Formula & Symmetry & Case & Method & ΔE_S* (HSE06) [eV] \\
\hline
CuAu-ordered Ga$_{0.5}$Al$_{0.5}$As(112) slab & - & - & the study of adsorption in HSE06 (starting from r²SCAN+rVV10's structures) & 0.09 \\
CaCu$_2$Ga$_2$(103) slab & No. 139 & - & the study of adsorption in HSE06 (starting from r²SCAN's structures) & -1.639 \\
PtCu3 & Pm-3m & (111) surface & the study of adsorption in HSE06 (starting from r²SCAN's structures) & -0.802 \\
CaPt$_3$As(001) slab & No. 129 & - & the study of adsorption in HSE06 (starting from r²SCAN's structures) & -1.816 \\
TaMoB$_3$(010) slab & No. 63 & - & the study of adsorption in HSE06 (starting from r²SCAN's structures) & -1.87 \\